Simulation summary

C10H12O8 (space group P-1, no. 2)
functional: r²SCAN+D3(BJ)
computed VBM–CBM gap: 3.3 eV

ordered Ge0.5Si0.5O2 (space group I41md, no. 109), +3% (001) biaxial strain
functional: r²SCAN0
computed VBM–CBM gap: 6.2 eV

Cs2PdF3Br (space group Amm2), -2.25% biaxial strain in the (001) plane
functional: TASK
computed VBM–CBM gap: 2.3 eV

SnVS2Se2 (space group P-6m2, no. 187)
functional: HSE06
computed VBM–CBM gap: 0.0 eV